Calculated properties

| compound | system | theory | remark | result |
|---|---|---|---|---|
| O2 adsorbed on Rh(211) precovered with 16.9 O per nm² | 1.07 nm² cell | optB88-vdW//rev-vdW-DF2 | the same calculation in rev-vdW-DF2 missed its lab check on clean surfaces; the surface itself rearranges; the layer rearranges into a higher form than its reference, and a lower one may exist; the layer has a lower arrangement that the search missed; may include a further rebuilding of the surface; the layer is metastable | Ead (negative = bound) -1.87 eV |
| WCl6 adsorbed at the bare (-111) face of monoclinic ZrO2 | coverage 0.75 per nm², intact | RPBE-D3//r²SCAN+rVV10 | not checked against measurements; at best metastable, as a reacted form is lower in r2SCAN+rVV10; a bond of the surface opens | energy of adsorption, negative when adsorption is favorable -1.06 eV |
| HfCl4 adsorbed on chlorinated α-Al2O3(0001), with 5.1 terminal Cl and 5.1 bridging OH per nm² | coverage 0.73 per nm², intact | r²SCAN+rVV10 | not checked against measurements | energy of adsorption, negative when adsorption is favorable -0.35 eV |
| SiH4 adsorbed on the amorphous Ta2O5 surface carrying 4.7 OH per square nanometre | coverage 0.79 per nm², intact | HSE06-D3//r²SCAN+rVV10 | not checked against measurements; one small patch, and a learned potential made the glass; the surface is metastable, as it has a lower form | energy of adsorption, negative when adsorption is favorable -0.51 eV |